Calculated properties

With rev-vdW-DF2//r2SCAN+rVV10, we obtain for the reaction Si-H* + MoOCl4 → Si-Cl* + MoHOCl3 on Si(100)-(2×1), with one NH2 and one H on each dimer, and every NH2 on the same side of the row (1.18 nm² cell) (remark: r2SCAN+rVV10 missed its lab check on barriers) a transition-state energy relative to the separated reactants of -0.47 eV.

Calculations on (1,3-cyclohexadiene)(methylcyclopentadienyl)iridium adsorbed on a-Si3N4 with 4.3 NH2/nm² and 4.3 NH/nm² (supercell area of 1.16 nm²) with ωB97M-V//r2SCAN+rVV10 (remark: not checked against measurements; one patch of a glass that a learned potential made; the slab has a lower form) yield a non-dissociative adsorption energy (negative if bound) of -1.07 eV.

Calculations on the reaction [C4H9O3P]H* + Ru(EtCp)(dmpd) → [C4H9O3P]Ru(EtCp)* + Hdmpd (Ru(EtCp)(dmpd) = (2,4-dimethylpentadienyl)(ethylcyclopentadienyl)ruthenium) at a full inhibitor layer of butylphosphonic acid (bound by BuPO3H2 + OH* → PC4H10O3* + H2O; 0.7 per nm²) on methylated amorphous SiO2 (a model of SiOCH), with 2.8 Si-CH3 and 1.4 OH per nm² (1.45 nm² cell, gas at 10 Pa) with transition-state theory on ωB97M-V//r2SCAN+rVV10 (remark: not checked against measurements; from a constrained structure, not a true saddle; one patch of a glass that a learned potential made; the slab may have a lower form; the top may be a constrained point on the way into the layer; with estimated vibrations) yield a log10 of the net rate per site in s⁻¹ at 150 °C, ignoring competing reactions of -11.0, a log10 of the net rate per site in s⁻¹ at 250 °C, ignoring competing reactions of -9.1 and a log10 of the net rate per site in s⁻¹ at 350 °C, ignoring competing reactions of -7.8.

Calculations on bis(ethylcyclopentadienyl)ruthenium adsorbed on a full inhibitor layer of aniline (bound by aniline + OH* → C6H6N* + H2O; 4.9 per nm²) on wurtzite ZnO(0001) surface hydroxylated with 5.6 OH/nm² at bridging sites (1.44 nm² supercell, gas pressure 10 Pa) with transition-state theory on HSE06-D3(BJ)//r2SCAN+rVV10 (remark: not checked against measurements; the polar slab has an unscreened field; with estimated vibrations) yield a lg θeq for molecular adsorption at 250 °C, with no reactions considered of -7.4.